DFT results

LDA (VWN) gives SnSSe in P3m1, No. 156 (remark: doubtful: the gap is so narrow that the bands may be inverted) a hole mass (harmonic mean over directions) of 0.594 m_e.
GLLB-SC gives ordered GaSe₀.₂₅S₀.₇₅ in P-6m2, No. 187 a hole mass (harmonic mean over directions) of 0.432 m_e.
r2SCAN predicts that Sr2TiPbO6 in I4/m (remark: doubtful) has a hole mass (harmonic mean over directions) of 2.335 m_e.
PBE gives SnHfSr₂O₆ in I4/m, No. 87 (remark: doubtful) a hole mass (harmonic mean over directions) of 2.099 m_e.
PBEsol gives B₂TaNbO₈ in I-4m2, No. 119 (+2% [110] uniaxial strain) a hole mass (harmonic mean over directions) of 1.751 m_e.
RPBE predicts that TaZrCaKO₆ in F-43m, No. 216 (remark: doubtful) has a hole mass (harmonic mean over directions) of 1.436 m_e.
LDA gives spinel disodium tungstate ((001) biaxial strain, ε = +2.4%) a hole mass (harmonic mean over directions) of 4.248 m_e.
PBEsol gives NaPAsI in P4mm, No. 99 a hole mass (harmonic mean over directions) of 0.893 m_e, a shear modulus (Hill average) of 5.37 GPa, a Young's modulus (Hill average) of 14.50 GPa and a Poisson's ratio (Hill average) of 0.351.
vdW-DF-C09 gives SnGeSeTe in Pmn2₁, No. 31 ((010) biaxial strain, ε = +3%) a hole mass (harmonic mean over directions) of 0.293 m_e.
LDA predicts that h-BN in P63/mmc (remark: doubtful) has a hole mass (harmonic mean over directions) of 0.931 m_e.
PBEsol predicts that Hf₂CaBaO₆ in P4/mmm, No. 123 (pressure: 10 GPa) (remark: doubtful) has a hole mass (harmonic mean over directions) of 1.198 m_e.
PBE predicts that vacancy-ordered double perovskite cesium hexachloroplumbate(IV) (ε = +2.25% along [111], all other strain components zero) (remark: doubtful) has a hole mass (harmonic mean over directions) of 2.213 m_e.